Simulation summary

r2SCAN+rVV10 predicts that TiGe2O6 (P-31m) has a ΔHf of -2.33 eV per atom.